Calculations on the band of the Si-O stretch of OH bonded to Si (3 modes per cell) at the reacting site after the step O-HfCl3* + MeNH2 → O-HfCl2(NHMe)* + HCl (earlier: HfCl4 binds at O-H and loses Cl as HCl) on α-cristobalite SiO2(101) with 4.9 single silanols per nm² (1.6 nm² cell) with PBEsol (remark: not checked against measurements; another conformer than in r2SCAN+rVV10; the product may have lower forms; rough, from few k-points) yield an infrared intensity (per cell, summed over both in-plane directions) of 280 km/mol.